Computed values

* Ti2ZnGa3 (Cmmm), -0.5% uniaxial strain along [100]: HISS calculated band gap 0.0 eV
* TiCo$_7$ (P$\bar{6}$m2, no. 187), +1.5% (0001) biaxial strain: SevenNet-0 (machine-learned potential) atomic volume 11 Å3/atom